Calculated properties

Calculations on GeLiSbTe3 in P3m1 with r2SCAN+rVV10 yield an ε(0) of 242.2.
With r2SCAN+rVV10, we obtain for B4CaLaRu4 in P4/mmm a main component V_zz of the lanthanum EFG tensor of -28.60 10²¹ V/m², a La quadrupolar asymmetry parameter η_Q of 0.00, a highest nuclear quadrupole resonance frequency of lanthanum-139 of 30.52 MHz and a ¹³⁹La quadrupolar coupling constant of 142.44 MHz.